Calculated properties

BaCaAg2P2 (P-3m1) / r2SCAN-L / electron effective mass: 0.67 m_e
Pb2IrO3 (Immm) / HSE / density of states within about 0.2 eV of the Fermi level: 0.226 states/eV per atom
Hf2RhNi (P4/mmm) / vdW-DF-cx (remark: without LO-TO splitting) / highest zone-center phonon: 170 cm-1
SnSTe (P-6m2), cell parameters taken from TiSTe / v2-sregTM / calculated band gap: 0.0 eV
TiN (F-43m) / HSE / calculated band gap: 0.0 eV [experiment: TiN (rock-salt (B1), Fm-3m): band gap 0 eV (a metal, no gap)]
ZrMo2O8 (C2/c), -1.5% uniaxial strain parallel to [001] / GGA-PBEsol / lowest optical phonon at the zone centre (negative if imaginary): 62.26 cm⁻¹ / mean electronic relative permittivity: 4.983 / long-wavelength refractive index (mean over directions): 2.232
NbWC (P3m1) / PET-MAD-S 1.6 (machine-learned potential) / bulk modulus: 261 GPa
HfIr2In (I4/mmm) / OFR2 / density of states within about 0.2 eV of the Fermi level: 0.223 states/eV per atom / mean Fermi velocity: 8.894 10⁵ m/s
rock-salt MgSe (Fm-3m), -1.5% uniaxial strain along [111] / r²SCAN (remark: without LO-TO splitting) / highest zone-center phonon: 188 cm-1
KAl2BiO6 (R3), 8 GPa / HSE / calculated band gap: 1.6 eV
GeIBr2 (C2/m), 6 GPa / r2SCAN+rVV10 / volume: 28 Å³/atom
ordered ScP0.25As0.75 (Cmmm), +3% uniaxial strain parallel to [010] / GGA-PBEsol / density of states within about 0.2 eV of the Fermi level: 0.135 states/eV per atom / energy relative to the unstrained cell: 10.25 meV/atom / uniaxial stress, positive in tension: 5.313 GPa
inverse perovskite La3InO / SevenNet-l3i5 (machine-learned potential) / longitudinal speed of sound in a polycrystal: 3.582 km/s / transverse speed of sound in a polycrystal: 1.613 km/s / elastic Debye temperature: 181.0 K
ordered GaP0.2As0.6Sb0.2 (R3m), +0.75% uniaxial strain parallel to [11-20] / r²SCAN / volume: 24 Å³/atom
antiperovskite Er3InC / MACE-MPA-0 (machine-learned potential) (remark: not the ground state) / formation energy: -0.6 eV/atom
ordered In0.5Ga1.5SSe2 (Cm) / r²SCAN / hole mass (harmonic mean over directions): 0.425 m_e / highest zone-centre vibration of the computed cell: 374.9 cm⁻¹ / energy of mixing from In2SSe2 and Ga2SSe2 in the I41md structure: 0.811 meV/atom
Ba2FeH6 (Fm-3m) / PET-OMat-S (machine-learned potential) / formation energy: -0.5 eV/atom
V6MoRh (Cmmm) / LDA (VWN) / density of states within about 0.2 eV of the Fermi level: 0.827 states/eV per atom
Hf2Zr2CN3 (P4/mmm) / GGA-PBEsol / formation energy: -1.7 eV/atom
YGa4AlN6 (P3m1) / GGA-PBEsol / electron effective mass: 0.21 m_e
CaO2 (C2/c) / HSE / calculated band gap: 5.3 eV
TiNbVW (F-43m), -0.75% biaxial strain in the (001) plane / vdW-DF3-opt2 / lowest optical phonon at the zone centre (negative if imaginary): 161.7 cm⁻¹
Na2AgNbO4 (I-42m) / r2SCAN+D3(BJ) / static dielectric constant: 6
β1-Cu3Al (Fm-3m) / PET-OMat-S (machine-learned potential) / volume: 12 Å³/atom